Calculated properties

[r²SCAN] amorphous InGaZnO4, O atom (bonded to 1 In and 2 Ga; 3.76 Å from the defect) at an O vacancy holding one H (charge -1; as H on metal; the missing O was bonded to 3 In and 1 Zn; nearest metals Zn at 1.6 Å, In at 1.9 Å, In at 2.4 Å, In at 2.4 Å and Ga at 3.5 Å) (remark: such values missed their lab check; a learned potential made the glass; metals trap two of the electrons, and in HSE06 such forms are almost never as stable as charge +1): quadrupole coupling C_Q of ¹⁷O = 3.89 MHz, field-gradient asymmetry η = 0.47
[PBEsol ΔSCF on r²SCAN+rVV10 geometries] amorphous SiO2 with 4.1 Si-CH3 per nm², surface Si atom (bonded to 4 O; 2.2 Å below the adsorbate-free surface's top heavy atom) beside reacted acetylacetone (enol) (turned into C6H11O2 (with CH3 from the slab, on Si)), coverage 0.69 per nm² (remark: its lab check passed, but had no case like this; one small patch, and a learned potential made the glass; other products may be lower): core-level Si 2p3/2 binding energy (from the vacuum level of the adsorbate-free surface, calibrated to one measured line) = 107.68 eV, core-level Si 2p3/2 binding-energy shift (relative to the substrate's own line) = -0.15 eV
[RPBE//rev-vdW-DF2] elementary step CHCO* + * → CHC* + O* on Mo(111): activation barrier from the adsorbed reactant = 0.72 eV
[r²SCAN+rVV10] HfO2(-111) (monoclinic, hydroxylated, terminal OH 2.3/nm², bridging OH 2.3/nm²), band of the skeletal bend at C bonded to Mo and O (mixed with the skeletal bend at Mo bonded to five C and O; skeletal bend at O bonded to C and Hf; the 3rd highest in wavenumber of 3 such; 4 modes per cell) at the reacting site after the step Mo(CO)6 → Mo(CO)5* + CO, cell area 1.3 nm² (remark: such values missed their lab check in r2SCAN+rVV10; the product may have lower forms): harmonic wavenumber of the band's lowest mode = 334 cm-1, harmonic wavenumber of the band's highest mode = 393 cm-1
[harmonic transition-state theory on r²SCAN+rVV10//rev-vdW-DF2] CCHCHCHC(C)CHC* + O* -> CCHC(C)CHCHCC* + OH* on Ru (0001) (remark: the same calculation in rev-vdW-DF2 missed its lab check on barriers): log10 of the forward rate constant in s⁻¹ (200 °C, per site at unit coverages) = -8.1, log10 of the forward rate constant in s⁻¹ (300 °C, per site at unit coverages) = -4.3, log10 of the forward rate constant in s⁻¹ (400 °C, per site at unit coverages) = -1.6, log10 of the backward rate constant in s⁻¹ (300 °C, per site at unit coverages) = 2.8
[r²SCAN] diamond cubic silicon, substitutional Pt impurity (Pt_{Si}), total magnetic moment 0 μB for q = 0 and 1 μB for q = -1 (remark: the spin is unsure; this method missed its lab check): transition level above valence band (0/-1) = 0.69 eV, transition level below conduction band (0/-1) = 0.08 eV; vs expt.: Si (Fd-3m): defect level above the valence band = 0.42 eV (for Pt, acceptor, lower of two levels), defect level below the conduction band = 0.23 eV (for Pt, acceptor, -/0, substitutional)